triclinic In₂YCsI₅Br [P1] | HSE06 | theoretical E_gap: 2.8 eV
Tl3In2Cl2Br3 [Cm], +2.4% biaxial strain in the (001) plane, other dimensions held | MVS | theoretical E_gap: 2.2 eV
cubic Pb₂Cs₂O₃ [I2₁3] | evGW0@PBEsol | theoretical E_gap: 2.7 eV
half-Heusler IrZrAs | r2SCAN (remark: doubtful: two programs disagree under PBEsol) | theoretical E_gap: 0.6 eV
tetragonal ZnMgGeS₄ [I-4] | mBEEF | theoretical E_gap: 3.1 eV
orthorhombic GaRuAg [Pmmm] | HSE06 | theoretical E_gap: 0.0 eV
orthorhombic AlNi₄Sc [Cmmm] | optB86b-vdW | theoretical E_gap: 0.0 eV
B-Ta₂O₅, -1.5% biaxial strain in the (001) plane, other dimensions held | r2SCAN | theoretical E_gap: 3.8 eV; vs observed: Ta2O5 (phase not stated): band gap 4.0 eV (n-type)
orthorhombic CoTi₃ [Immm] | r2SCAN+rVV10 | theoretical E_gap: 0.0 eV; vs observed: CoTi3 (phase not stated): band gap 0 eV (a metal, no gap)
trigonal GeAlSbSe [P3m1] | EV93 | theoretical E_gap: 1.0 eV
monoclinic WReS₂Se₂ [Cm] | HSE06 | theoretical E_gap: 0.0 eV
orthorhombic TaCs₃O₂S₂ [Imm2], at 2 GPa | DSH | theoretical E_gap: 5.8 eV